{"compound": "orthorhombic Sm2Bi4O9", "space_group": "No. 18", "method": "the free ion's multiplets", "free f ion's effective moment at 300 K [μB]": 1.6}